Task: estimate the MACE-MPA-0 (machine-learned potential) result for YAgSnPbS$_4$ (P2/m) (remark: doubtful: the cell and its end members may not have kept one structure).
Answer: excess enthalpy over a mechanical mixture of P2/m YAgSn$_2$S$_4$ and P2/m YAgPb$_2$S$_4$ -8.447 meV/atom